DFT results

1. defect complex of an oxygen vacancy and an added sulfur atom near the a-HfO2/a-InGaZnO4 heterointerface, a-HfO2 side of interface 1, d = 5.7 Å: HSE06 (remark: one site in one model; a lower structure may be missing; the passivant doesn't stay bonded at the defect; includes a wider rearrangement of the stack; an unsure charge correction; not checked against measurements) passivation reaction energy (negative if exothermic) exchanging atoms with orthorhombic S8 (Fermi level at mid-gap of amorphous InGaZnO4) -6.30 eV, passivation reaction energy (negative if exothermic) from H2S, releasing H2 (Fermi level at mid-gap of amorphous InGaZnO4) -5.87 eV
2. hydrogenated amorphous silicon, with 10% H (modelled as H12Si108), reaction Si-H + HBr → Si-Br + H2 of one molecule with one Si-H bond, at one 1.49 Å bond picked for a low transition state, with the attacked Si bonded to H at 1.49, Si at 2.32, Si at 2.32 and Si at 2.35 Å, and the leaving H to 1 Si: r2SCAN+rVV10 (remark: this method missed its lab check on reaction energies; a learned potential made the glass; some cells of the glass have a lower form) reaction energy (from the free gas and the empty glass, with the by-product removed to the gas, negative if favourable) -0.42 eV